[HSE06] Hf3TiS8 (R-3m) (remark: doubtful: it includes the strain energy of another functional's geometry): alloy formation enthalpy from the Fd3̄m parent compounds TiS₂ and HfS₂ = 6.384 meV per atom